DFT results

With DFT (r2SCAN), we obtain for an O vacancy with 2 N in place of 2 O beside it near the interface of amorphous HfO2 on amorphous In2O3 (2.4 Å into the amorphous In2O3 from interface 1) (remark: one site in one model; shallow levels aren't counted; a nearby site is lower; a lower state of another sort isn't counted; includes a wider rearrangement of the stack) a stable charge state q at E_F = E_V (amorphous In2O3) of 4 e and a stable charge state with the Fermi level at the conduction band minimum of a-In2O3 of 0.00 e.